DFT results

PET-MAD corrected by r2SCAN, by classical dynamics gives La<sub>3</sub>Bi<sub>5</sub>O<sub>12</sub> (I-43m) (element: O, temperature: 1200, vacancies: 2) an activation energy of oxygen self-diffusion with 2% vacancies on the oxygen sublattice from molecular dynamics with a DFT-corrected interatomic potential of 1.53 eV.
PET-OMat corrected by r2SCAN, by classical dynamics predicts that GdGaO3 (Pnma) has an activation energy of oxygen self-diffusion with 2% vacancies on the oxygen sublattice from molecular dynamics with a DFT-corrected interatomic potential of 0.48 eV, a log10 O self-diffusivity (or upper limit) in MD simulations with a DFT-corrected force field at T = 1200 K and 2% O-site vacancy concentration of -6.42 cm²/s and a logarithm of the oxygen ion conductivity (or its upper limit) at 1200 K with 2% vacancies on the oxygen sublattice of -0.64 log₁₀ of S/cm.
PET-MAD corrected by r2SCAN+U, by classical dynamics predicts that Ba<sub>2</sub>In<sub>2</sub>O<sub>5</sub> (Pbam) has an activation energy of oxygen self-diffusion with 2% vacancies on the oxygen sublattice from molecular dynamics with a DFT-corrected interatomic potential of 0.92 eV, a log10 O self-diffusivity (or upper limit) in MD simulations with a DFT-corrected force field at T = 1200 K and 2% O-site vacancy concentration of -6.40 cm²/s and a logarithm of the oxygen ion conductivity (or its upper limit) at 1200 K with 2% vacancies on the oxygen sublattice of -0.88 log₁₀ of S/cm.
PET-MAD corrected by r2SCAN+U, by classical dynamics predicts that YBi3O6 (P-1) has an activation energy of oxygen self-diffusion with 2% vacancies on the oxygen sublattice from molecular dynamics with a DFT-corrected interatomic potential of 0.53 eV, a log10 O self-diffusivity (or upper limit) in MD simulations with a DFT-corrected force field at T = 1200 K and 2% O-site vacancy concentration of -5.34 cm²/s and a logarithm of the oxygen ion conductivity (or its upper limit) at 1200 K with 2% vacancies on the oxygen sublattice of 0.11 log₁₀ of S/cm.
PET-MAD corrected by r2SCAN+U, by classical dynamics gives SrBi<sub>2</sub>O<sub>4</sub> (C2/c) (remark: from a line fitted to a curved Arrhenius plot) an activation energy of oxygen self-diffusion with 2% vacancies on the oxygen sublattice from molecular dynamics with a DFT-corrected interatomic potential of 0.90 eV.